Calculated properties

formula	space group	method	Ir–Al nearest-neighbor distance [Å]	Al–Al nearest-neighbor distance [Å]	Y–Ir nearest-neighbor distance [Å]	Y–Al nearest-neighbor distance [Å]
Y₃Ir₂Al₉	Immm	r2SCAN meta-GGA	2.55	2.57	3.05	3.09